First-principles data

Task: estimate the PBE+D3(BJ) result for the (110) surface of CuAl₂ (#47) (film 8.7 angstroms in thickness).
Answer: workfunction 4.25 eV

Task: estimate the r2SCAN result for the (112̄0) surface of Sn₂CuCo (#164) (film 6.0 angstroms in thickness).
Answer: density of states N(E) averaged over approximately EF ± 0.2 eV 0.635 states/eV per atom

Q: What does PBE give for the (100) surface of NiLa₂S₄ (#139) (film 9.4 angstroms in thickness)?
A: The net magnetic moment μ is 0.16 μB/atom.

Q: What does PBEsol give for a neutral O interstitial in ZrN (P63/mmc) (36-atom cell)?
A: The largest atomic shift in the host crystal is 0.264 angstrom.